* PtAg5 (P4/mmm): r²SCAN mean density of states in a window of roughly ±0.2 eV centred on EF 0.310 states/eV per atom, polarization-averaged intraband plasma energy 7.452 eV, basal-plane Drude plasma energy ħω_p 7.748 eV, ħω_p,c 6.822 eV, mean ρ0 × λ over crystal directions 9.992 10⁻¹⁶ Ω m², ρλ perpendicular to the c-axis 8.961 10⁻¹⁶ Ω m²
* monoclinic InS3Sc (P21/m, #11), uniaxial strain ∥ [010]: +1.5%: rVV10 E_strain 1.289 meV per atom, uniaxial stress (tension positive) 1.094 GPa
* cubic Ir4MgY (F-43m, #216): PET-MAD-S 1.6 (machine-learned potential) average volume per atom 17.1 Å³/atom
* trigonal S2Se2TaW (P3m1, #156), +1% (0001) biaxial strain: LAK calculated energy band gap 0.00 eV
* hexagonal Br2HY (P63/mmc, #194), +2.4% (0001) biaxial strain: LDA average volume per atom 21.4 Å³/atom
* Sc6Cu4AlIn (I4/mmm): GGA-PBEsol average volume per atom 17.8 Å³/atom
* orthorhombic Hg3S2Se2Zn (Cmm2, #35): rSCAN (remark: doubtful: the gap is so narrow that the bands may be crossed or inverted) calculated energy band gap 0.11 eV
* tetragonal CuPtTi (P4/nmm, #129): HSE06 average volume per atom 14.6 Å³/atom
* tetragonal AlIn2NSb2 (I-4m2, #119): PET-OMAD-S (machine-learned potential) minimum optical phonon frequency ω_min at the Γ point (imaginary modes negative) 44.23 cm-1
* TiPt2S3Se3 (P3m1), -3% biaxial strain in the (0001) plane: r2SCAN+D3(BJ) minimum optical phonon frequency ω_min at the Γ point (imaginary modes negative) 17.61 cm-1
* Zn2SiO4-III (Pnma), +3% shear strain between [001] and [010]: DD-RSH-CAM calculated energy band gap 7.08 eV; vs experiment: unstrained Zn2SiO4 (willemite, R-3): band gap 5.4 eV
* orthorhombic CrHf2N3 (Immm, #71): PET-OMat-S (machine-learned potential) average volume per atom 10.9 Å³/atom
* tetragonal AlAu5In (P4/mmm, #123): PET-OMat-S (machine-learned potential) (remark: without LO-TO splitting) ω_max(Γ) 276 cm-1
* Mg5PdSn (P4/mmm): r²SCAN E_form -0.34 eV/atom
* monoclinic ordered Ba0.2Ca0.8O (C2/m, #12): GGA-PBEsol (remark: doubtful) average κL at 300 K 2.687 W/mK, κl,avg (300 K, no isotope scattering) 2.696 W/mK
* tetragonal Ge3Mo2Si5W2 (I4mm, #107): r²SCAN E_form -0.22 eV/atom
* monoclinic AuSr4 (P2/m, #10): r²SCAN average volume per atom 48.6 Å³/atom
* CsOsF6 (R-3m), +3.6% shear strain between [1-100] and [11-20]: HSE06 average nearest-neighbor distance ⟨dNN⟩ 2.036 Å, minimum first-shell distance around F 1.879 Å, d_max from F to its first coordination shell 1.880 Å
* tetragonal GaIr2Mg (P4/mmm, #123), -1.5% (100) biaxial strain: r²SCAN mean density of states in a window of roughly ±0.2 eV centred on EF 0.244 states/eV per atom, average electron speed at the Fermi level 9.751 10⁵ m/s, E_strain 8.164 meV per atom, average in-plane normal stress (+ tensile, − compressive) -6.396 GPa
* trigonal CdMg4O6Zn (P-3m1, #164): HLE16 calculated minimum direct band gap 3.170 eV
* Ga2AlBP4 (I-42m): r2SCAN+SOC (remark: doubtful: it includes the strain energy of another functional's geometry) E_form -0.47 eV/atom
* Li2MgPbSe3S (P1): N12 calculated energy band gap 1.10 eV
* tetragonal CuIn2LiTe4 (I-4, #82): HSE06 density 5.301 g/cm^3, average nearest-neighbor distance ⟨dNN⟩ 2.683 Å, a-axis length 6.333 Å, length of lattice vector c 12.66 Å, average distance d_avg from Cu to the 4 nearest atoms 2.623 Å, average distance d_avg from Li to the 4 nearest atoms 2.734 Å
* orthorhombic MgPd5 (Cmmm, #65): TASK mean density of states in a window of roughly ±0.2 eV centred on EF 0.923 states/eV per atom
* chalcopyrite-ordered GaSb0.5As0.5: r2SCAN-L calculated minimum direct band gap 0.405 eV; vs experiment: GaSb0.5As0.5 (alloy, F-43m): band gap 0.81 eV
* RuNiZn2 (P4/mmm): r²SCAN mean density of states in a window of roughly ±0.2 eV centred on EF 0.938 states/eV per atom, average electron speed at the Fermi level 3.151 10⁵ m/s
* monoclinic Al2Cu2S3Te (C2, #5), (100) plane strained biaxially by +2.25%, remaining dimensions unchanged: HSE06 calculated energy band gap 2.31 eV
* cubic AlAu2Zr (Fm-3m, #225): HSE06 (remark: doubtful: it includes the strain energy of another functional's geometry) E_form -0.58 eV/atom
* TaS2H (R3m): SCAN+rVV10 hole effective mass (harmonic mean over directions) 0.834 mₑ
* Ti2N2O (Cmc21): GGA-PBEsol minimum optical phonon frequency ω_min at the Γ point (imaginary modes negative) 106.0 cm-1, ⟨ε∞⟩ 6.009, average κL at 300 K 8.699 W/mK, κl,avg (300 K, no isotope scattering) 8.739 W/mK, direction-averaged n(0) 2.451
* Ba2STe (R3m): HSE06 calculated minimum direct band gap 2.749 eV, total energy with respect to the R-3m structure 57.63 meV per atom
* trigonal AlBGaP3 (P3m1, #156), -0.75% (0001) biaxial strain: r²SCAN a-axis length 3.619 Å, length of lattice vector c 9.122 Å, density 3.217 g/cm^3, average nearest-neighbor distance ⟨dNN⟩ 2.163 Å, minimum first-shell distance around P 1.974 Å, d_max from P to its first coordination shell 2.343 Å